Task: estimate the r2SCAN meta-GGA result for τ-Ni₂₁Al₂B₆.
Answer: formation energy -0.34 eV per atom